- cubic CuHf4S8 in F-43m: r²SCAN formation energy per atom -1.65 eV atom⁻¹
- Ga6SbIO14F2 in P1: optB86b-vdW formation energy per atom -1.66 eV atom⁻¹
- rhombohedral ThTi6S14 in R-3: HSE06+D3 formation energy per atom -1.45 eV atom⁻¹
- w-BAs: r²SCAN+rVV10 formation energy per atom -0.10 eV atom⁻¹
- Ta7Rh24Pt9 in P-6m2, no spin: r²SCAN formation energy per atom -0.46 eV atom⁻¹
- rhombohedral Li3Ta8Ru3Ir5Sn3Ge5 in R3m: r²SCAN formation energy per atom -0.55 eV atom⁻¹
- tetragonal ScZrN2 in P4/mmm: r²SCAN formation energy per atom -2.11 eV atom⁻¹
- hexagonal ordered Mg0.5Cd0.5Zr8C4Te3 in P-6: r²SCAN formation energy per atom -0.92 eV atom⁻¹
- hexagonal RuOs in P-6m2: r²SCAN formation energy per atom -0.01 eV atom⁻¹
- triclinic BiGe7O15F in P1, treated as non-magnetic: HSE formation energy per atom -1.63 eV atom⁻¹
- monoclinic Zr2N2Te in C2/c: r²SCAN formation energy per atom -1.64 eV atom⁻¹
- NaGdCoWO6 in P21: HSE formation energy per atom -2.42 eV atom⁻¹